Simulation summary

With optB88-vdW//r2SCAN+rVV10, we obtain for the reaction [C6H17N2Si]* + Hf(NMe2)4 → NMe2* + [C6H17N2Si]Hf(NMe2)3* (Hf(NMe2)4 = tetrakis(dimethylamido)hafnium) at a full inhibitor layer of bis(dimethylamino)dimethylsilane (bound by SiMe2(NMe2)2 → SiC6H17N2* + ½ H2; 0.7 per nm²) on clean Co(0001) surface (lateral cell area: 1.47 nm²) (remark: not checked against measurements; from a constrained structure, not a true saddle) a TS energy relative to separated reactants of 0.80 eV and an activation barrier from the adsorbed state of 2.71 eV. Calculations on the reaction Hf(NO3)4 → HfN4O12* (with its ring open) at a full inhibitor layer of butanethiol (bound by BuSH → C4H9S* + ½ H2; 5.7 per nm²), less one molecule per cell, on bare Ru(0001) (1.57 nm² cell) with r2SCAN+rVV10 (remark: not checked against measurements; from a constrained structure, not a true saddle; the inhibitors move aside, over an unknown barrier; the top may be a constrained point on the way into the layer) yield a TS energy relative to separated reactants of -1.01 eV. Calculations on the reaction N-H* + Hf(NMe2)4 → N-Hf(NMe2)3* + HNMe2 (Hf(NMe2)4 = tetrakis(dimethylamido)hafnium) at a full inhibitor layer of benzotriazole (bound by benzotriazole + NH2* → C6H4N3* + NH3; 3.4 per nm²), less one molecule per cell, on amorphous Si3N4 film surface with NH2 and NH site densities of 4.3 and 4.3 nm⁻², respectively (lateral cell area: 1.16 nm²) with optB88-vdW//r2SCAN+rVV10 (remark: not checked against measurements; its edge-sharing tetrahedra may be unusually reactive; one patch of a glass that a learned potential made; the slab has a lower form) yield a TS energy relative to separated reactants of 0.32 eV, an activation barrier from the adsorbed state of 1.70 eV, a ΔE‡ shift of the TS level by the inhibitor (inhibited − uninhibited, best site on each) of 1.26 eV, an energy change of reaction from isolated reactants to adsorbed products of 0.15 eV and a reaction energy to the fully separated products, referenced to the separated reactants of -0.21 eV. Calculations on the reaction OH* + BuPO3H2 → O2P(OH)Bu* + H2O (BuPO3H2 = butylphosphonic acid) on methylated amorphous SiO2 as a model for SiOCH, with 2.8 Si–CH3 nm⁻² and 1.4 OH nm⁻² (lateral cell area: 1.45 nm²) with ωB97M-V//r2SCAN+rVV10 with a CCSD(T) cluster correction (remark: r2SCAN+rVV10 missed its lab check on barriers; one patch of a glass that a learned potential made; the slab may have a lower form) yield a TS energy relative to separated reactants of -0.44 eV. Calculations on the reaction Mo(CO)6 → Mo(CO)5* + CO* at a full inhibitor layer of acetylacetone (enol) (bound by Hacac → C5H7O2* + ½ H2; 2.7 per nm²) on clean W(110) surface (lateral cell area: 1.48 nm²) with optB88-vdW//r2SCAN+rVV10 (remark: not checked against measurements; from a constrained structure, not a true saddle; other bonds change too; the inhibitors move aside, over an unknown barrier; the top may be a constrained point on the way into the layer) yield a TS energy relative to separated reactants of 1.99 eV and a ΔE‡ shift of the TS level by the inhibitor (inhibited − uninhibited, best site on each) of 6.50 eV. With r2SCAN on r2SCAN+rVV10 geometries, we obtain for the reaction Si-C + NH3 → Si-NH2 + H-C of one molecule with one Si-C bond in hydrogenated amorphous SiCN with 21 atomic percent hydrogen (simulated as Si46N32C26H28) (scission of a representative 1.88 Å bond, with 2 N and 2 C around the attacked silicon and 1 H and 3 Si around the leaving carbon, whose other bonds lie 109°, 114° and 116° from it) (remark: barely checked against measurements; the glass is a bond-switching model; this glass's gap and easiest reactions may be those of defects; probably about 0.2 eV too low, to judge by coupled cluster on molecules) a reaction barrier measured from the free molecule and the empty glass of 1.31 eV and a barrier height from the molecule's lowest-energy configuration adjacent to the bond of 1.69 eV. Calculations on the reaction Si-N + H2 → Si-H + H-N of one molecule with one Si-N bond in hydrogenated amorphous SiCN with 39 atomic percent hydrogen (simulated as Si36N22C28H54) (3 typical bonds, averaged) with r2SCAN+rVV10 (remark: barely checked against measurements; the glass is a bond-switching model; probably about 0.2 eV too low, to judge by coupled cluster on molecules; at some sites a higher saddle may lie on the way) yield a reaction barrier measured from the free molecule and the empty glass of 2.37 eV and a barrier height from the molecule's lowest-energy configuration adjacent to the bond of 2.44 eV. With rev-vdW-DF2//r2SCAN+rVV10, we obtain for the reaction [C4H9S]* + Hf(OiPr)4 → OiPr* + [C4H9S]Hf(OiPr)3* (Hf(OiPr)4 = tetraisopropoxohafnium) at a full inhibitor layer of butanethiol (bound by BuSH → C4H9S* + ½ H2; 6.1 per nm²) on bare Cu(111) (1.48 nm² cell) (remark: not checked against measurements; a higher saddle may lie on the way; a surface atom is drawn up, over an unknown barrier; an inhibitor lifts off the surface, over an unknown barrier; an unconfirmed saddle) a TS energy relative to separated reactants of 2.10 eV and an activation barrier from the adsorbed state of 2.75 eV. With rev-vdW-DF2//r2SCAN+rVV10, we obtain for the reaction RuCp2 → C10H9Ru* + H* (by C-H scission, on the surface's metal atoms; RuCp2 = bis(cyclopentadienyl)ruthenium) at a full inhibitor layer of pyridine (bound by pyridine → C5H4N* + ½ H2; 4.5 per nm²) on clean TiN(100) (lateral cell area: 1.78 nm²) (remark: not checked against measurements; from a constrained structure, not a true saddle; other bonds change too) a TS energy relative to separated reactants of 4.24 eV, an activation barrier from the adsorbed state of 4.78 eV and a ΔE‡ shift of the TS level by the inhibitor (inhibited − uninhibited, best site on each) of 3.41 eV. Calculations on the reaction O-H* + Ru(EtCp)2 → O-Ru(EtCp)* + EtCpH (Ru(EtCp)2 = bis(ethylcyclopentadienyl)ruthenium) at a full inhibitor layer of aniline (bound by aniline + OH* → C6H6N* + H2O; 2.7 per nm²) on amorphous TiO2 with 4.1 OH per nm² (1.46 nm² cell) with r2SCAN+rVV10 (remark: not checked against measurements; one patch of a glass that a learned potential made) yield a TS energy relative to separated reactants of 1.49 eV, an activation barrier from the adsorbed state of 2.59 eV, a ΔE‡ shift of the TS level by the inhibitor (inhibited − uninhibited, best site on each) of 1.08 eV, an energy change of reaction from isolated reactants to adsorbed products of 0.41 eV and a reaction energy to the fully separated products, referenced to the separated reactants of 1.65 eV. With r2SCAN+rVV10, we obtain for the reaction Mo(CO)6 → Mo(CO)5* + CO at a full inhibitor layer of CF3COOH (bound by CF3COOH + OH* → C2O2F3* + H2O; 3.6 per nm²), less one molecule per cell, on amorphous Al2O3 film surface with an areal OH density of 7.2/nm² (lateral cell area: 1.11 nm²) (remark: not checked against measurements; one patch of a glass that a learned potential made; the slab has a lower form) a TS energy relative to separated reactants of 0.65 eV, an activation barrier from the adsorbed state of 1.71 eV, an energy change of reaction from isolated reactants to adsorbed products of 0.29 eV and a reaction energy to the fully separated products, referenced to the separated reactants of 0.46 eV. Calculations on the etch step (*Si)SiI3 + I(g) → *Si• + SiI4(g) (I• breaking the last Si-Si back bond; once the site has reacted with 2 HI) on (2×1) Si(100) with H on every dimer atom, one each (lateral cell area of 1.18 nm²) with HSE06-D3(BJ)//r2SCAN+rVV10 (remark: this method missed its lab check on barriers; a barrierless path may exist; a lower path may exist; its electronic state is in doubt; other bonds change too; semilocal DFT tends to lower or remove radicals' barriers; without the halogen atom's spin-orbit coupling) yield a TS energy relative to separated reactants of 0.82 eV. Calculations on the reaction Si-N + H2O → Si-OH + H-N of one molecule with one Si-N bond in amorphous Si2N2O (at one 1.79 Å bond picked for a low transition state, with the attacked Si bonded to 4 N, and the leaving N to 3 Si at angles of 93° and 156° to the bond) with r2SCAN+rVV10 (remark: barely checked against measurements; a learned potential made the glass; probably about 0.2 eV too low, to judge by coupled cluster on molecules) yield a reaction barrier measured from the free molecule and the empty glass of -0.06 eV and a barrier height from the molecule's lowest-energy configuration adjacent to the bond of 0.41 eV. With rev-vdW-DF2 on r2SCAN+rVV10 geometries, we obtain for the reaction Si-CH3 + H2O → Si-OH + CH4 of one molecule with one Si-CH3 bond in organosilicate glass (SiCOH) with CH3/Si = 2/3 (Si27C18O45H54 model) (3 typical bonds, averaged) (remark: barely checked against measurements; the glass is a bond-switching model; probably about 0.2 eV too low, to judge by coupled cluster on molecules) a reaction barrier measured from the free molecule and the empty glass of 1.75 eV and a barrier height from the molecule's lowest-energy configuration adjacent to the bond of 2.10 eV. With r2SCAN on r2SCAN+rVV10 geometries, we obtain for the reaction Si-O + NH3 → Si-NH2 + H-O of one molecule with one Si-O bond in SiOCN (amorphous, 11 at% H, model formula Si40O40N18C10H14) (scission of a representative 1.62 Å bond, with 3 O and 1 N around the attacked silicon and 2 Si subtending 120° at the leaving oxygen) (remark: barely checked against measurements; the glass is a bond-switching model; probably about 0.2 eV too low, to judge by coupled cluster on molecules; the attacked bond doesn't fully break) a reaction barrier measured from the free molecule and the empty glass of 2.75 eV and a barrier height from the molecule's lowest-energy configuration adjacent to the bond of 3.14 eV. Calculations on the reaction ZnEt2 → ZnEt* + Et* (ZnEt2 = diethylzinc) at a full inhibitor layer of aniline (bound by aniline → C6H6N* + ½ H2; 2.6 per nm²), less one molecule per cell, on clean Mo(110) surface (lateral cell area: 1.54 nm²) with optB88-vdW//r2SCAN+rVV10 (remark: not checked against measurements; from a constrained structure, not a true saddle) yield a TS energy relative to separated reactants of -1.50 eV, an activation barrier from the adsorbed state of 0.11 eV and a ΔE‡ shift of the TS level by the inhibitor (inhibited − uninhibited, best site on each) of 0.16 eV. With rev-vdW-DF2//r2SCAN+rVV10, we obtain for the reaction HfCl4 → HfCl3* + Cl* at a full inhibitor layer of (dimethylamino)trimethylsilane (bound by SiMe3(NMe2) + H* → SiC3H9* + C2H7N; 2.5 per nm²), less one molecule per cell, on model ruthenium native oxide, disordered RuO2 on Ru(0001), OH density 3.8 per nm² (lateral cell area: 1.57 nm²) (remark: not checked against measurements; its electronic state is in doubt; one patch of a glass that a learned potential made) a TS energy relative to separated reactants of -0.65 eV, an activation barrier from the adsorbed state of 1.48 eV, a ΔE‡ shift of the TS level by the inhibitor (inhibited − uninhibited, best site on each) of 1.00 eV and an energy change of reaction from isolated reactants to adsorbed products of -1.64 eV. Calculations on the reaction Si-O + NH3 → Si-NH2 + H-O of one molecule with one Si-O bond in PSG with a cation fraction P/(P + Si) of 1/9 (model Si32P4O74) (3 typical bonds, averaged) with PBE0-D3(BJ) on r2SCAN+rVV10 geometries (remark: barely checked against measurements; the glass is a bond-switching model; probably about 0.2 eV too low, to judge by coupled cluster on molecules; at some sites the attacked bond doesn't fully break; at some sites a higher saddle may lie on the way) yield a reaction barrier measured from the free molecule and the empty glass of 1.90 eV and a barrier height from the molecule's lowest-energy configuration adjacent to the bond of 2.15 eV. With r2SCAN+rVV10, we obtain for the reaction Si-O + H2 → Si-H + H-O of one molecule with one Si-O bond in organosilicate glass (SiCOH) with one methyl group to three Si (modelled as Si30C10O55H30) (at one 1.6 Å bond picked as typical, with the attacked Si bonded to 4 O, and the leaving O to 2 Si at an angle of 164° to the bond) (remark: barely checked against measurements; the glass is a bond-switching model; probably about 0.2 eV too low, to judge by coupled cluster on molecules) a reaction barrier measured from the free molecule and the empty glass of 2.68 eV and a barrier height from the molecule's lowest-energy configuration adjacent to the bond of 2.74 eV. Calculations on the reaction [C5H9O2]* + HfCp(NMe2)3 → NMe2* + [C5H9O2]Hf(C5H5)(NMe2)2* (HfCp(NMe2)3 = (cyclopentadienyl)tris(dimethylamido)hafnium) at a full inhibitor layer of pivalic acid (bound by tBuCOOH + OH* → C5H9O2* + H2O; 3.3 per nm²) on amorphous HfO2 film surface with an areal OH density of 6.7/nm² (lateral cell area: 1.19 nm²) with r2SCAN+rVV10 (remark: not checked against measurements; from a constrained structure, not a true saddle; one patch of a glass that a learned potential made) yield a TS energy relative to separated reactants of 2.11 eV and an activation barrier from the adsorbed state of 2.78 eV. Calculations on the reaction B-O + HCl → B-Cl + H-O of one molecule with one B-O bond in B- and P-doped silica glass with B:P:Si = 3:2:14 (simulated as Si28B6P4O75) (one reaction site chosen for a low transition state: 1.37 Å bond, attacked B 3-fold coordinated by O, leaving O linked to 1 B and 1 Si at 118° from the bond) with rev-vdW-DF2 on r2SCAN+rVV10 geometries (remark: barely checked against measurements; the glass is a bond-switching model; probably about 0.2 eV too low, to judge by coupled cluster on molecules; the attacked bond doesn't fully break) yield a reaction barrier measured from the free molecule and the empty glass of 0.77 eV and a barrier height from the molecule's lowest-energy configuration adjacent to the bond of 1.27 eV.